First-principles data

We ran optB88-vdW//r2SCAN+rVV10 on the reaction [O]* + Mo(NMe2)4 → NMe2* + [O]Mo(NMe2)3 (Mo(NMe2)4 = tetrakis(dimethylamido)molybdenum) at a full inhibitor layer of acetic acid (bound by AcOH → C2H3O* + O* + ½ H2; 3.9 per nm²) on bare Mo(110) (1.54 nm² cell) (remark: not checked against measurements; from a constrained structure, not a true saddle; the true top may be higher) and found that its apparent activation energy relative to the separated reactants is 0.21 eV.